Calculated properties

CdHSbSr in P3m1 by MACE-MPA-0 (machine-learned potential) -> heat of formation -0.56 eV atom⁻¹
Sr2Mo4SiGe3C2 in I4mm by PBEsol -> longitudinal sound speed in the polycrystalline material 6.289 km/s, vt (polycrystal) 3.704 km/s, Debye temperature (elastic) 478.5 K